First-principles data

- a-Ga-Zn-O (cation ratio Ga:Zn = 1:2), O atom (bonded to 1 Ga and 2 Zn at 1.83 to 1.99 Å), defect-free quenched configuration #7: r2SCAN with semicore states (remark: such values missed their lab check; a learned potential made the glass) oxygen-17 quadrupolar coupling C_Q 3.84 MHz
- a-In-Ga-O (cation ratio In:Ga = 2:1), O atom (bonded to 4 In at 2.13 to 2.26 Å), defect-free quenched configuration #5: LAK on r2SCAN geometries (remark: such values missed their lab check; a learned potential made the glass) oxygen-17 quadrupolar coupling C_Q 1.95 MHz